DFT results

optB88-vdW//rev-vdW-DF2 gives the surface reaction NH_ads + O_ads → OH_ads + N_ads on Ru(10-11) (remark: not checked against measurements) a reaction energy (each species adsorbed separately) of 0.58 eV.
RPBE//rev-vdW-DF2 gives the reaction BH3* → BH2* + H* on Mo(110) precovered with 2.9 (CH3)3CN per nm² (1.75 nm² cell) (remark: not checked against measurements) a reaction energy (each species adsorbed separately) of -0.29 eV.